the reaction Ru(C6H6)(chd)* → Ru(chd)* + C6H6* on Ru(10-15) precovered with 5.9 O per nm², 1.69 nm² cell, chd: 1,3-cyclohexadiene | harmonic transition-state theory on r²SCAN+rVV10//rev-vdW-DF2 (remark: the same calculation in rev-vdW-DF2 missed its lab check on clean surfaces' barriers; the layer rearranges into a higher form than its reference, and a lower one may exist; the search may have missed a lower arrangement of the layer; may be too fast, as any rise to the separated fragments isn't counted) | log10 of the reactive uptake coefficient at 300 °C, excluding site blocking by the layer: 0.0
NH₃* → NH₂* + H* on acac-precovered Mo(110) (1.7 acac/nm²), 1.75 nm² cell, acac: acetylacetonate | harmonic transition-state theory on rev-vdW-DF2 (remark: this method missed its lab check on clean surfaces' barriers; the search may have missed a lower arrangement of the layer; any barrier to entering the layer is left out) | log10 of the reactive uptake coefficient at 300 °C, excluding site blocking by the layer: -0.6